DFT results

- CuSn2As3 (space group #9): MACE-MPA-0 (machine-learned potential) (remark: without LO-TO splitting) top zone-centre optical mode 223 cm⁻¹
- Cd4ZnSe2Te3 (space group R3m): PET-OMat-S+D3(BJ) (machine-learned potential) (remark: without LO-TO splitting) top zone-centre optical mode 214 cm⁻¹
- Co2PtPd (space group #123): SevenNet-l3i5 (machine-learned potential) (remark: without LO-TO splitting) top zone-centre optical mode 270 cm⁻¹
- NiAuSn6 (space group #12): PBEsol (remark: without LO-TO splitting) top zone-centre optical mode 250 cm⁻¹
- Cu2SnCl6 (space group #146): rVV10 (remark: without LO-TO splitting) top zone-centre optical mode 271 cm⁻¹
- AgSnSb (space group #216): SevenNet-0 (machine-learned potential) (remark: without LO-TO splitting) top zone-centre optical mode 97 cm⁻¹
- CuAlSeTe (space group Cc): PBEsol (remark: without LO-TO splitting) top zone-centre optical mode 347 cm⁻¹
- V4W (space group #166): PBEsol (remark: without LO-TO splitting) top zone-centre optical mode 268 cm⁻¹